DFT results

## ScIn2Ga3N6 (space group P3m1), C substituting for N (next to 3 Ga and 1 Sc), 1 in 24
DFT-LDA results
total spin moment per cell: 0.992 μ_B
max. atomic spin moment ms: 0.310 μ_B

## CdZn3S2Te2 (space group Cm), Ag substituting for Zn (site 6 of 6), 1 in 12
r2SCAN+D3(BJ)-ATM results
calculated max. energy gap near EF: 0.767 eV
calculated energy of the lowest unoccupied state relative to the highest occupied state: 0.000 eV

## La13Zn2 (space group P-1), neutral La vacancy (VLa) (site 1 of 7), lanthanum-rich, 30 atoms/cell
vdW-DF-C09 results
remark: doubtful: it includes the strain energy of another functional's geometry
defect formation enthalpy ΔHf: 1.94 eV

## Y3Pt2AgIn3 (space group P-62m), (10-10) surface plane, slab thickness = 6.7 Å
WC results
work function Φ: 3.43 eV

## rock-salt lead polonide, (0 0 1) surface plane, slab thickness = 9.9 Å
HSE12s results
calculated bandgap: 0.79 eV

## TaNb4Si3 (space group I4/mcm), (1 0 1) surface plane, slab thickness = 9.0 Å
r²SCAN results
work function Φ: 3.97 eV

## MgCdZn3Te5 (space group Cm)
GGA-PBEsol results
average electron effective mass: 0.10 m_e

## MgBiO3 (space group R-3), (11-20) surface plane, slab thickness = 11.1 Å
HSE results
surface energy: 0.78 J m-2

## In2Ga4PSb5 (space group P3m1), As substituting for Sb (site 1 of 5), 1 in 20
r²SCAN results
a-axis length: 4.334 angstrom
lattice parameter c: 21.52 angstrom
mean dopant–neighbour distance over the 4 closest atoms: 2.594 angstrom
volume change per atom: -0.951 %

## Ca2La4As3N2 (space group I4/mmm), neutral O interstitial defect (O_{i}), 33-atom host supercell, chemical potentials taken from the elemental phases
r²SCAN results
defect formation enthalpy ΔHf: -3.35 eV

## Ti3Br5Cl (space group Cm)
PET-OMat-S+D3(BJ) (machine-learned potential) results
cell volume per atom: 21.8 A^3/atom

## LaPt2Ag3 (space group P6/mmm)
optB86b-vdW results
electronic density of states near the Fermi level (within about 0.4 eV): 0.349 states/eV per atom

## Co3PtPd (space group R3m)
EAM (force field) results
remark: without LO-TO splitting
highest optical phonon frequency at Γ: 278 1/cm

## La2ScPt4Al3 (space group P-4m2), neutral Pt vacancy (VPt) (site 3 of 3), 30-atom host supercell, chemical potentials taken from the elemental phases
GGA-PBEsol results
defect formation enthalpy ΔHf: 3.21 eV

## AgGa2Al3 (space group C2/m), (0 1 0) surface plane, slab thickness = 8.7 Å
GGA-PBEsol results
surface energy: 0.87 J m-2

## Ru2Al3 (space group I4/mmm), (101) surface, 9.0 Å film
GGA-PBEsol results
surface energy: 2.77 J m-2